Computed values

Within HSE06 (partly with r2SCAN force constants) + T-matrix, gold incorporated on the silicon sublattice (Au_Si) in β-trisilicon tetranitride in P63/m (net charge -3, off-centre Au in the optimised geometry) (remark: not checked against measurements; the defect's scattering is probably a little low; a weak resonance can come from the cell's size; this method makes the pure crystal's conductivity far too high) is found to have a resonance frequency for phonon scattering of 1.8 THz. Within CCSD(T)//ωB97X-D3(BJ), the dissociative attachment of a free electron to CHCl2I (gas phase, products CHClI⁻ and Cl) (remark: not checked against measurements) is found to have an Eth (thermochemical, 0 K) of 1.41 eV.